At the HSE06 on r2SCAN geometries level, an O atom (bonded to 4 In at 2.11 to 2.31 Å) in In-Zn-O in the amorphous phase (In:Zn at. ratio 5:1) (undefected host, quenched structure no. 5) (remark: such values missed their lab check; a learned potential made the glass) shows a nuclear quadrupole coupling constant C_Q of ¹⁷O of 2.77 MHz. At the r2SCAN level, an O atom (bonded to 2 Ga and 2 Zn at 1.88 to 2.20 Å) in amorphous In-Ga-Zn oxide (In:Ga:Zn = 2:1:2) (defect-free, quenched sample 7) (remark: such values missed their lab check; a learned potential made the glass) shows a nuclear quadrupole coupling constant C_Q of ¹⁷O of -4.20 MHz and an asymmetry parameter of the nuclear quadrupole interaction of 0.43. According to r2SCAN, an O atom (bonded to 1 In and 2 Ga; 3.03 Å from the defect) at interstitial H (charge +1; as a hydroxyl; nearest metals Ga at 2.4 Å, Ga at 2.4 Å, Ga at 2.8 Å, Zn at 3.0 Å and Ga at 3.1 Å) in amorphous indium gallium zinc oxide with an atomic ratio of In:Ga:Zn = 1:4:1 (remark: such values missed their lab check; a learned potential made the glass) has a nuclear quadrupole coupling constant C_Q of ¹⁷O of 5.33 MHz and an asymmetry parameter of the nuclear quadrupole interaction of 0.60. According to HSE06 on r2SCAN geometries, an O atom (bonded to 4 In; 3.77 Å from the defect) at an O vacancy holding two H (charge 0; as two H on metals; the missing O was bonded to 2 In and 2 Zn; nearest metals Zn at 2.1 Å, In at 2.3 Å, In at 2.5 Å, In at 3.0 Å and Zn at 3.3 Å) in amorphous In-Zn oxide (In:Zn = 2:1) (remark: such values missed their lab check; a learned potential made the glass; includes a lasting rearrangement of the glass) has a nuclear quadrupole coupling constant C_Q of ¹⁷O of -2.08 MHz. At the HSE06 on r2SCAN geometries level, an O atom (bonded to 2 In and 2 Zn at 1.91 to 2.18 Å) in amorphous In-Ga-Zn oxide (In:Ga:Zn = 1:1:4) (defect-free, quenched sample 5) (remark: such values missed their lab check; a learned potential made the glass; the sign means little, as η is near 1) shows a nuclear quadrupole coupling constant C_Q of ¹⁷O of 2.32 MHz. At the HSE06 on r2SCAN geometries level, an O atom (bonded to 3 In; 2.56 Å from the defect) at an O vacancy (charge +2; the missing O was bonded to 4 In; nearest metals In at 2.2 Å, In at 2.4 Å, In at 2.7 Å, In at 2.7 Å and In at 3.3 Å) in In-Ga-O in the amorphous phase (In:Ga at. ratio 3:1) (remark: such values missed their lab check; a learned potential made the glass; includes a lasting rearrangement of the glass) shows a nuclear quadrupole coupling constant C_Q of ¹⁷O of 5.55 MHz. At the HSE06 on r2SCAN geometries level, an O atom (of a hydroxyl; neighbours Zn at 1.98 Å (which has 4 O), Zn at 2.07 Å (4 O), Zn at 2.08 Å (4 O); H at 1.003 Å; 1.0 Å from the defect) at interstitial H (charge -1; as a hydroxyl; nearest metals Zn at 2.2 Å, Zn at 2.4 Å, Zn at 2.5 Å, Zn at 2.5 Å and Zn at 2.6 Å) in In-Zn-O in the amorphous phase (In:Zn at. ratio 1:2) (remark: such values missed their lab check; a learned potential made the glass; it may ionize in a larger cell; metals trap two of the electrons, and in HSE06 such forms are almost never as stable as charge +1; includes a lasting rearrangement of the glass) shows a nuclear quadrupole coupling constant C_Q of ¹⁷O of -3.70 MHz and an asymmetry parameter of the nuclear quadrupole interaction of 0.18. At the r2SCAN level, an O atom (bonded to 3 In; 3.68 Å from the defect) at an O vacancy (charge 0; the missing O was bonded to 2 In, 1 Ga and 1 Zn; nearest metals In at 1.4 Å, Ga at 1.7 Å, In at 2.5 Å, Zn at 2.6 Å and In at 3.5 Å) in amorphous indium gallium zinc oxide with an atomic ratio of In:Ga:Zn = 10:1:1 (remark: such values missed their lab check; a learned potential made the glass) shows a nuclear quadrupole coupling constant C_Q of ¹⁷O of 5.03 MHz and an asymmetry parameter of the nuclear quadrupole interaction of 0.59. At the r2SCAN level, an O atom (bonded to 2 Ga and 2 Zn; 3.82 Å from the defect) at an O vacancy holding one H (charge -1; as H on metal; the missing O was bonded to 4 Zn; nearest metals Zn at 1.7 Å, Zn at 2.0 Å, Zn at 2.3 Å, Zn at 2.7 Å and Zn at 3.3 Å) in amorphous Ga-Zn oxide (Ga:Zn = 1:2) (remark: such values missed their lab check; a learned potential made the glass; it may ionize in a larger cell; metals trap two of the electrons, and in HSE06 such forms are almost never as stable as charge +1; includes a lasting rearrangement of the glass) shows a nuclear quadrupole coupling constant C_Q of ¹⁷O of 3.02 MHz and an asymmetry parameter of the nuclear quadrupole interaction of 0.79. According to HSE06 on r2SCAN geometries, an O atom (bonded to 4 Ga at 1.88 to 2.25 Å) in amorphous form of Ga2O3 (undefected host, quenched structure no. 6) (remark: such values missed their lab check; a learned potential made the glass) has a nuclear quadrupole coupling constant C_Q of ¹⁷O of 3.53 MHz. At the HSE06 on r2SCAN geometries level, an O atom (bonded to 2 In and 2 Ga; 3.68 Å from the defect) at an O vacancy holding two H (charge +2; as one H on metal and a hydroxyl; the missing O was bonded to 1 In and 2 Ga; nearest metals Ga at 1.9 Å, In at 2.2 Å, Ga at 2.5 Å, Ga at 2.8 Å and Ga at 3.6 Å) in In-Ga-O in the amorphous phase (In:Ga at. ratio 1:2) (remark: such values missed their lab check; a learned potential made the glass) shows a nuclear quadrupole coupling constant C_Q of ¹⁷O of -1.99 MHz. According to r2SCAN, an O atom (bonded to 1 In, 1 Ga and 1 Zn; 3.04 Å from the defect) at an O vacancy holding one H (charge +1; as H on metal; the missing O was bonded to 1 In and 2 Ga; nearest metals Ga at 1.9 Å, In at 2.1 Å, Ga at 2.4 Å, Zn at 2.8 Å and In at 3.6 Å) in amorphous indium gallium zinc oxide with an atomic ratio of In:Ga:Zn = 1:2:1 (remark: such values missed their lab check; a learned potential made the glass) has a nuclear quadrupole coupling constant C_Q of ¹⁷O of 6.08 MHz and an asymmetry parameter of the nuclear quadrupole interaction of 0.58. At the LAK on r2SCAN geometries level, an O atom (bonded to 1 In and 2 Ga; 2.35 Å from the defect) at an O vacancy (charge +2; the missing O was bonded to 1 In and 2 Ga; nearest metals Ga at 2.4 Å, In at 2.5 Å, Ga at 2.5 Å, Zn at 2.9 Å and Zn at 3.3 Å) in amorphous indium gallium zinc oxide with an atomic ratio of In:Ga:Zn = 1:3:2 (remark: such values missed their lab check; a learned potential made the glass) shows a nuclear quadrupole coupling constant C_Q of ¹⁷O of 5.19 MHz. According to r2SCAN, an O atom (bonded to 1 In, 1 Ga and 2 Zn; 2.99 Å from the defect) at an O vacancy (charge +2; the missing O was bonded to 1 In, 1 Ga and 2 Zn; nearest metals Zn at 1.9 Å, Zn at 2.2 Å, Ga at 2.4 Å, In at 2.6 Å and Zn at 3.1 Å) in amorphous In-Ga-Zn oxide (In:Ga:Zn = 5:1:6) (remark: such values missed their lab check; a learned potential made the glass) has a nuclear quadrupole coupling constant C_Q of ¹⁷O of -1.81 MHz and an asymmetry parameter of the nuclear quadrupole interaction of 0.40. According to HSE06 on r2SCAN geometries, an O atom (bonded to 2 In and 2 Ga; 2.52 Å from the defect) at an O vacancy holding one H (charge +1; as H on metal; the missing O was bonded to 1 In, 1 Ga and 1 Zn; nearest metals Ga at 1.7 Å, In at 2.0 Å, Zn at 3.2 Å, Ga at 3.2 Å and In at 3.7 Å) in amorphous In-Ga-Zn oxide (In:Ga:Zn = 3:2:1) (remark: such values missed their lab check; a learned potential made the glass; includes a lasting rearrangement of the glass; the sign means little, as η is near 1) has a nuclear quadrupole coupling constant C_Q of ¹⁷O of 2.45 MHz. According to r2SCAN, an O atom (bonded to 2 In and 1 Ga; 3.64 Å from the defect) at an O vacancy with one H 2.5 Å away (charge -1; as H on metal; the missing O was bonded to 4 In; the metals nearest to the vacant site are In at 1.9 Å, In at 2.0 Å, In at 2.0 Å, In at 2.4 Å and In at 3.7 Å) in amorphous indium gallium zinc oxide with an atomic ratio of In:Ga:Zn = 4:1:1 (remark: such values missed their lab check; a learned potential made the glass; the structure isn't a minimum in HSE06; it may ionize in a larger cell; metals trap two of the electrons, and in HSE06 such forms are almost never as stable as charge +1; includes a lasting rearrangement of the glass) has a nuclear quadrupole coupling constant C_Q of ¹⁷O of 5.09 MHz and an asymmetry parameter of the nuclear quadrupole interaction of 0.17. According to r2SCAN, an O atom (bonded to 4 Zn; 2.95 Å from the defect) at an O vacancy holding one H (charge +1; as H on metal; the missing O was bonded to 4 Zn; nearest metals Zn at 1.9 Å, Zn at 2.0 Å, Zn at 2.1 Å, Zn at 2.1 Å and Zn at 3.5 Å) in In-Zn-O in the amorphous phase (In:Zn at. ratio 1:5) (remark: such values missed their lab check; a learned potential made the glass) has a nuclear quadrupole coupling constant C_Q of ¹⁷O of 2.27 MHz and an asymmetry parameter of the nuclear quadrupole interaction of 0.67. According to LAK on r2SCAN geometries, an O atom (bonded to 1 In and 2 Ga; 3.88 Å from the defect) at an O vacancy holding one H (charge -1; as H on metal; the missing O was bonded to 2 In, 1 Ga and 1 Zn; nearest metals In at 1.7 Å, Zn at 2.2 Å, Ga at 2.3 Å, In at 3.1 Å and Ga at 3.4 Å) in amorphous indium gallium zinc oxide with an atomic ratio of In:Ga:Zn = 2:3:1 (remark: such values missed their lab check; a learned potential made the glass; it may ionize in a larger cell; metals trap two of the electrons, and in HSE06 such forms are almost never as stable as charge +1) has a nuclear quadrupole coupling constant C_Q of ¹⁷O of 4.41 MHz. According to HSE06 on r2SCAN geometries, an O atom (bonded to 3 In and 1 Ga at 2.10 to 2.36 Å) in In-Ga-O in the amorphous phase (In:Ga at. ratio 2:1) (undefected host, quenched structure no. 4) (remark: such values missed their lab check; a learned potential made the glass) has a nuclear quadrupole coupling constant C_Q of ¹⁷O of 3.07 MHz. At the LAK on r2SCAN geometries level, an O atom (bonded to 1 In and 3 Zn; 2.95 Å from the defect) at an O vacancy holding one H (charge +1; as H on metal; the missing O was bonded to 4 In; nearest metals In at 2.1 Å, In at 2.2 Å, In at 2.4 Å, In at 2.7 Å and Zn at 3.0 Å) in amorphous In-Ga-Zn oxide (In:Ga:Zn = 2:1:3) (remark: such values missed their lab check; a learned potential made the glass) shows a nuclear quadrupole coupling constant C_Q of ¹⁷O of 1.79 MHz. At the r2SCAN level, an O atom (bonded to 3 Ga at 1.83 to 1.91 Å) in Ga-Zn-O in the amorphous phase (Ga:Zn at. ratio 5:1) (undefected host, quenched structure no. 8) (remark: such values missed their lab check; a learned potential made the glass) shows a nuclear quadrupole coupling constant C_Q of ¹⁷O of 5.45 MHz and an asymmetry parameter of the nuclear quadrupole interaction of 0.30. At the r2SCAN level, an O atom (bonded to 3 Ga at 1.86 to 1.89 Å) in Ga-Zn-O in the amorphous phase (Ga:Zn at. ratio 1:1) (undefected host, quenched structure no. 6) (remark: such values missed their lab check; a learned potential made the glass) shows a nuclear quadrupole coupling constant C_Q of ¹⁷O of 5.98 MHz and an asymmetry parameter of the nuclear quadrupole interaction of 0.10. At the HSE06 on r2SCAN geometries level, an O atom (bonded to 4 In at 2.07 to 2.49 Å) in amorphous form of In2O3 (undefected host, quenched structure no. 5) (remark: such values missed their lab check; a learned potential made the glass) shows a nuclear quadrupole coupling constant C_Q of ¹⁷O of -1.40 MHz. According to LAK on r2SCAN geometries, an O atom (bonded to 3 In and 1 Ga; 3.77 Å from the defect) at interstitial H (charge -1; as a hydroxyl; nearest metals Ga at 2.4 Å, In at 2.5 Å, In at 2.6 Å, Ga at 2.9 Å and In at 3.1 Å) in amorphous In-Ga-Zn oxide (In:Ga:Zn = 3:1:1) (remark: such values missed their lab check; a learned potential made the glass; it may ionize in a larger cell; metals trap two of the electrons, and in HSE06 such forms are almost never as stable as charge +1; includes a lasting rearrangement of the glass) has a nuclear quadrupole coupling constant C_Q of ¹⁷O of 2.19 MHz. At the r2SCAN level, an O atom (neighbours Zn at 2.00 Å (which has 4 O), Zn at 2.00 Å (4 O), Zn at 2.09 Å (4 O), In at 2.16 Å (5 O); 3.21 Å from the defect) at an O vacancy (charge 0; the missing O was bonded to 2 In and 2 Zn; nearest metals In at 1.5 Å, In at 2.0 Å, Zn at 2.5 Å, Zn at 2.9 Å and Zn at 3.0 Å) in In-Zn-O in the amorphous phase (In:Zn at. ratio 1:3) (remark: such values missed their lab check; a learned potential made the glass; includes a lasting rearrangement of the glass) shows a nuclear quadrupole coupling constant C_Q of ¹⁷O of 2.65 MHz and an asymmetry parameter of the nuclear quadrupole interaction of 0.09. According to LAK on r2SCAN geometries, an O atom (bonded to 2 In, 1 Ga and 1 Zn; 3.08 Å from the defect) at an O vacancy holding one H (charge -1; as H on metal; the missing O was bonded to 3 In; nearest metals In at 1.7 Å, In at 1.7 Å, In at 2.2 Å, Zn at 3.1 Å and Zn at 3.3 Å) in amorphous InGaZnO4 of low density (4.75 g/cm³) (remark: such values missed their lab check; a learned potential made the glass; it may ionize in a larger cell; metals trap two of the electrons, and in HSE06 such forms are almost never as stable as charge +1; the sign means little, as η is near 1) has a nuclear quadrupole coupling constant C_Q of ¹⁷O of -2.53 MHz. At the HSE06 on r2SCAN geometries level, an O atom (bonded to 1 In and 2 Zn; 2.97 Å from the defect) at an O vacancy holding two H (charge +2; as one H on metal and a hydroxyl; the missing O was bonded to 2 Ga and 1 Zn; nearest metals Ga at 1.8 Å, Ga at 1.9 Å, Zn at 2.6 Å, Zn at 3.2 Å and Ga at 3.4 Å) in amorphous indium gallium zinc oxide with an atomic ratio of In:Ga:Zn = 1:3:6 (remark: such values missed their lab check; a learned potential made the glass) shows a nuclear quadrupole coupling constant C_Q of ¹⁷O of 5.42 MHz. According to r2SCAN, an O atom (bonded to 1 In and 2 Ga; 2.91 Å from the defect) at an O vacancy (charge +2; the missing O was bonded to 1 In and 2 Ga; nearest metals Ga at 2.1 Å, Ga at 2.4 Å, In at 2.5 Å, Ga at 3.6 Å and Ga at 3.6 Å) in In-Ga-O in the amorphous phase (In:Ga at. ratio 1:5) (remark: such values missed their lab check; a learned potential made the glass; includes a lasting rearrangement of the glass) has a nuclear quadrupole coupling constant C_Q of ¹⁷O of 4.26 MHz and an asymmetry parameter of the nuclear quadrupole interaction of 0.35. At the r2SCAN level, an O atom (bonded to 3 In; to 3 In and 1 Zn without the defect; 2.91 Å from the defect) at interstitial H (charge -1; as a hydroxyl; nearest metals Zn at 2.4 Å, In at 2.7 Å, In at 2.8 Å, In at 2.8 Å and Ga at 3.4 Å) in amorphous In-Ga-Zn oxide (In:Ga:Zn = 4:2:3) (remark: such values missed their lab check; a learned potential made the glass; it may ionize in a larger cell; metals trap two of the electrons, and in HSE06 such forms are almost never as stable as charge +1; includes a lasting rearrangement of the glass) shows a nuclear quadrupole coupling constant C_Q of ¹⁷O of 3.89 MHz and an asymmetry parameter of the nuclear quadrupole interaction of 0.88. According to LAK on r2SCAN geometries, an O atom (bonded to 1 In and 2 Ga; 2.56 Å from the defect) at an O vacancy with one H 4.3 Å away (charge -1; as H on metal; the missing O was bonded to 1 In and 2 Ga; the metals nearest to the vacant site are Ga at 1.6 Å, Ga at 1.7 Å, In at 1.8 Å, Ga at 2.7 Å and Ga at 4.2 Å) in In-Ga-O in the amorphous phase (In:Ga at. ratio 1:1) (remark: such values missed their lab check; a learned potential made the glass; metals trap two of the electrons, and in HSE06 such forms are almost never as stable as charge +1) has a nuclear quadrupole coupling constant C_Q of ¹⁷O of 5.76 MHz. According to HSE06 on r2SCAN geometries, an O atom (bonded to 2 In and 2 Zn at 1.91 to 2.33 Å) in amorphous indium gallium zinc oxide with an atomic ratio of In:Ga:Zn = 2:1:1 (undefected host, quenched structure no. 8) (remark: such values missed their lab check; a learned potential made the glass) has a nuclear quadrupole coupling constant C_Q of ¹⁷O of 3.31 MHz. According to LAK on r2SCAN geometries, an O atom (bonded to 2 Ga and 1 Zn; 3.35 Å from the defect) at an O vacancy (charge 0; the missing O was bonded to 2 Ga and 1 Zn; nearest metals Zn at 1.6 Å, Ga at 1.7 Å, Ga at 2.4 Å, Ga at 3.1 Å and Ga at 3.2 Å) in Ga-Zn-O in the amorphous phase (Ga:Zn at. ratio 2:1) (remark: such values missed their lab check; a learned potential made the glass; the sign means little, as η is near 1) has a nuclear quadrupole coupling constant C_Q of ¹⁷O of 4.87 MHz.